{"formula": "Pt7Y", "sg": "Fm-3m", "xc": "r²SCAN+rVV10", "remark": "doubtful: it includes the strain energy of another functional's geometry", "E_form [eV/atom]": -0.51}